DFT results

vdW-DF3-opt1 gives SbAs$_{2}$Se$_{6}$ [C2/c, monoclinic] a density of states within about 0.4 eV of the Fermi energy of 0.306 states/eV per atom.